According to PBEsol, a Fe_Sn center in ordered Sn₀.₅Ge₀.₅Se₂ (space group No. 82) (sublattice concentration 1/5) (remark: doubtful: it includes the strain energy of another functional's geometry) has an energy of substitution of 1.4 eV.
At the LDA level, the (001) face of beta-RuP₄ (film 18.8 angstroms in thickness) (remark: doubtful: it includes the strain energy of another functional's geometry) shows a surface energy γ of 1.9 J m-2.
According to PBE, a neutral Pt_Ga center in FeSi-type GaPt (32-atom host supercell, Ga-rich regime) has a formation enthalpy of 2.9 eV.
At the PW91 level, InAsCrO₆ (space group No. 149) (remark: doubtful: it includes the strain energy of another functional's geometry) shows a formation energy per atom of -1.3 eV atom⁻¹.
At the rSCAN level, a neutral V_Zn center (site 3 of 6) in Zn₆S₂SeTe₃ (space group No. 156) (36-atom simulation cell) (remark: doubtful: the moment doesn't fit the electron count, so bands are partly filled on this k-mesh) shows a total spin magnetic moment of the cell of 0.726 Bohr magnetons and a maximum site-projected spin moment of 0.071 Bohr magnetons.
According to PBE+D3(BJ), SbAsI₆ (space group No. 146) has a K0 of 13 GPa.
At the PET-OMat-S (machine-learned potential) level, MgZn4Te5 (space group R3m) shows an average volume per atom of 31 Å³ per atom.
At the PBEsol level, the (110) face of rock-salt PbTe (space group No. 225) (film 13.6 angstroms in thickness) shows a surface energy γ of 0.4 J m-2.